β-Y2Si2O7 in C2/m, +1% biaxial strain in the (001) plane
functional: r2SCAN
elastic strain energy: 1.724 meV atom⁻¹
avg. in-plane stress (+ = tension): 2.111 GPa

La2W4SiGe3C2 in I4mm, -0.8% uniaxial strain along [110]
functional: PET-MAD-S 1.6 (machine-learned potential)
elastic strain energy: 1.231 meV atom⁻¹
longitudinal stress in uniaxial tension (+) or compression (−): -2.949 GPa

chalcopyrite CdGeAs2, +3% [110] uniaxial strain
functional: SCAN
elastic strain energy: 5.216 meV atom⁻¹
longitudinal stress in uniaxial tension (+) or compression (−): 2.233 GPa

BaPbI in R-3m, no. 166, +1% [11-20] uniaxial strain
functional: rVV10
elastic strain energy: 0.265 meV atom⁻¹
longitudinal stress in uniaxial tension (+) or compression (−): 0.192 GPa

Sr2CaGaN3 in P4/mmm, no. 123, shear strain of +3.6% between the [110] and [001] directions
functional: r2SCAN
elastic strain energy: 2.430 meV atom⁻¹
shear stress τ: 1.177 GPa

Rh5Ni in P4/mmm, no. 123, -1% [001] uniaxial strain
functional: MACE-MPA-0 (machine-learned potential)
elastic strain energy: 1.034 meV atom⁻¹
longitudinal stress in uniaxial tension (+) or compression (−): -2.376 GPa

sphalerite-type CdTe, +0.5% [111] uniaxial strain
functional: r2SCAN
elastic strain energy: 0.092 meV atom⁻¹
longitudinal stress in uniaxial tension (+) or compression (−): 0.260 GPa

TaAu in P4/nmm, no. 129, +1.2% [100] uniaxial strain
functional: EAM (force field)
elastic strain energy: 0.805 meV atom⁻¹
longitudinal stress in uniaxial tension (+) or compression (−): 1.150 GPa

rock salt SnSe in Fm-3m, no. 225, -1.2% [110] uniaxial strain
functional: PET-OMAD-S (machine-learned potential)
elastic strain energy: 0.401 meV atom⁻¹
longitudinal stress in uniaxial tension (+) or compression (−): -0.415 GPa

WMn2Pt in P4/mmm, no. 123, +1.6% [110] uniaxial strain, lateral dimensions fixed
functional: PET-OMat-S (machine-learned potential)
elastic strain energy: 2.420 meV atom⁻¹
longitudinal stress in uniaxial tension (+) or compression (−): 3.695 GPa

Fr2CdH4 in I4/mmm, +3.6% shear strain between [001] and [110]
functional: r2SCAN
elastic strain energy: 0.499 meV atom⁻¹
shear stress τ: 0.218 GPa

chalcostibite CuSbS2 in Pnma, no. 62, -2.4% [010] uniaxial strain
functional: MACE-MPA-0 (machine-learned potential)
elastic strain energy: 2.289 meV atom⁻¹
longitudinal stress in uniaxial tension (+) or compression (−): -1.430 GPa

zinc-blende ZnS in F-43m, +1% uniaxial strain along [110]
functional: LDA
elastic strain energy: 0.487 meV atom⁻¹
longitudinal stress in uniaxial tension (+) or compression (−): 1.034 GPa

NaSrAlH6 in F-43m, no. 216, shear strain of +1.5% between the [001] and [110] directions
functional: r2SCAN+D4
elastic strain energy: 0.214 meV atom⁻¹
shear stress τ: 0.413 GPa

chalcopyrite BeSiN2 in I-42d, +2% biaxial strain in the (110) plane, other dimensions held
functional: mBEEF
elastic strain energy: 11.73 meV atom⁻¹
avg. in-plane stress (+ = tension): 11.68 GPa

BN in F-43m, -1% uniaxial strain along [111]
functional: PBEsol
elastic strain energy: 1.928 meV atom⁻¹
longitudinal stress in uniaxial tension (+) or compression (−): -10.12 GPa

SrGeNb2O8 in C2/m, no. 12, (001) biaxial strain, ε = -1%
functional: PBEsol
elastic strain energy: 1.068 meV atom⁻¹
avg. in-plane stress (+ = tension): -1.135 GPa

Ga3Al3TeSe2S3 in P31m, no. 157, (0001) biaxial strain, ε = -1%
functional: LDA
elastic strain energy: 1.821 meV atom⁻¹
avg. in-plane stress (+ = tension): -1.210 GPa

Y2AlN3 in Immm, no. 71, (010) biaxial strain, ε = +2.4%
functional: PBEsol
elastic strain energy: 15.84 meV atom⁻¹
avg. in-plane stress (+ = tension): 7.964 GPa

wurtzite InP in P6_3mc, no. 186, +1.5% [1-100] uniaxial strain, lateral dimensions fixed
functional: GFN1-xTB (tight binding)
elastic strain energy: 1.858 meV atom⁻¹
longitudinal stress in uniaxial tension (+) or compression (−): 1.496 GPa

GeSi5 in P3m1, no. 156, (0001) biaxial strain, ε = -0.75%
functional: PBEsol
elastic strain energy: 1.534 meV atom⁻¹
avg. in-plane stress (+ = tension): -1.619 GPa

Ga4PAs2Sb in I-4, no. 82, -3% [110] uniaxial strain
functional: SevenNet-0 (machine-learned potential)
elastic strain energy: 4.349 meV atom⁻¹
longitudinal stress in uniaxial tension (+) or compression (−): -1.912 GPa

ordered Mg0.75Zn0.25O in Pmmm, no. 47, -1% [010] uniaxial strain
functional: rigid-ion Morse (force field)
elastic strain energy: 0.743 meV atom⁻¹
longitudinal stress in uniaxial tension (+) or compression (−): -2.582 GPa

WH in P6_3/mmc, no. 194, (0001) biaxial strain, ε = -4.5%
functional: MACE-MPA-0 (machine-learned potential)
elastic strain energy: 40.61 meV atom⁻¹
avg. in-plane stress (+ = tension): -16.04 GPa